At the PBE+D3(BJ) level, HfZrSi2O8 [Amm2] (at 1.5 GPa) shows a largest O–ligand distance in the first coordination shell of 2.560 Å and a relative volume change of -3.070 %.
According to r²SCAN, HfTi$_3$O$_8$ [P2] (ε$_{biax}$ = +2% in the (001) plane) has a largest O–ligand distance in the first coordination shell of 2.190 Å and a strain perpendicular to the (001) plane of -1.668 %.